Simulation summary

compound  space group  system  theory  result  expt.
Lu6Sr4O13  C2/m, No. 12  -  r2SCANh  calculated direct band gap 4.48 eV; mass per unit volume 8.12 g/cc; decomposition energy ΔE_d (compound minus competing phases) 47 meV atom⁻¹  -
ReRu2B3  I41md  -  DFT (r2SCAN)  compression modulus 335 GPa  -
Sn2BO3Br  P321, No. 150  -  DFT-PBE  atomic volume 20.3 Å^3/atom  -
Rh9ReV2  R3m, No. 160  -  DFT (r2SCAN)  formation energy -0.32 eV atom⁻¹  -
In2Au2Sr  Pnma, No. 62  -  DFT (r2SCAN)  formation energy -0.64 eV atom⁻¹  -
VBaNa2S4  P-421c, No. 114  -  DFT (r2SCAN)  total magnetic moment per atom 0.00 μB per atom  -
MoVAs2  P63/mmc, No. 194  -  DFT (r2SCAN)  total magnetic moment per atom 0.00 μB per atom  -
MgKH3  Pm-3m, No. 221  -  DFT (r2SCAN)  calculated direct band gap 5.30 eV  -
Li5MnN4  Pmmn  compare: mixture  DFT-PBEsol  volume calculated with the PBEsol functional 9.72 Å^3/atom; E_form at the PBEsol level -0.580 eV atom⁻¹  -
AlIn3N4  Pmn21, No. 31  (010) slab, against: water  band alignment (HSE06, as a correction to r2SCAN)  band-edge margin for hydrogen production at pH 7 with the HSE06 hybrid functional -0.12 eV; E(O₂/H₂O) − E_V (HSE06, pH 7) 0.55 eV; limiting margin by which the HSE06 band edges straddle the water redox potentials at pH 7 -0.12 eV  -
Bi2Ba3K3Sb  Imm2, No. 44  -  DFT (r2SCAN)  total magnetic moment per atom 0.00 μB per atom  -
SnNaCsSe3  Cmcm, No. 63  gap: HSE06, wavelength: 589, thickness: 500  r2SCAN+rVV10  calculated E_P at the smallest direct gap 0.00 eV  -
Bi2O2Te  I4/mmm  -  r2SCAN+rVV10  formation energy -1.02 eV atom⁻¹  -
SrCuTeF  P4/nmm  -  r2SCANh  calculated band gap E_g 2.51 eV  -
Tl3NbS4  I-43m  -  HSEsol  calculated band gap E_g 3.04 eV  band gap 2.58 eV
PtScSi  P-62m, No. 189  compare: structure  PBE against the same structure  PBE energy relative to the lower-energy structure reported in the trial 43 meV atom⁻¹  -
Sr2MnZrO6  R-3  -  DFT (r2SCAN)  maximum magnetic moment on an individual atom 2.47 μ_B; J_s 0.00 T; ferromagnetic stabilization energy relative to the lowest competing magnetic order -18 meV per magnetic atom  -
Mo2TiN3  P63/mmc, No. 194  -  DFT-PBE  formation energy -0.69 eV atom⁻¹  -
CrPbF4  P4/mbm, No. 127  -  r2SCAN+U  mass per unit volume 6.11 g/cc  -
VCoK2Cl6  R-3, No. 148  -  r2SCAN+U  mass per unit volume 2.80 g/cc; decomposition energy ΔE_d (compound minus competing phases) 32 meV atom⁻¹  -
CePt2Be4  P42/mnm  -  DFT-PBE  mass per unit volume 9.74 g/cc; decomposition energy ΔE_d (compound minus competing phases) 108 meV atom⁻¹; cohesive energy 4.89 eV atom⁻¹; density of states at the Fermi level 0.71 per eV per atom  -
Sn3CuZr5  P63/mcm, No. 193  -  DFT-PBEsol  formation energy -0.61 eV atom⁻¹  -
VFePb2O6  P4mm, No. 99  -  r2SCAN+U  formation energy -1.77 eV atom⁻¹  -
defect chalcopyrite ZnGa2Se4  I-4  -  r2SCANh  atomic volume 24.1 Å^3/atom  -